Task: estimate the DFT (r2SCAN) result for the samarium nickel antimonide SmNi4Sb2 [I4/mcm, tetragonal].
Answer: ρ_calc 9.23 g cm⁻³, signed distance to the hull of all other phases (positive above) 43 meV per atom and N(E_F) 0.56 per eV per atom

Task: estimate the DFT (r2SCAN) result for the Ca-Ti-Al compound CaTiAl4 [P4/nmm, tetragonal].
Answer: ΔE_f -0.24 eV per atom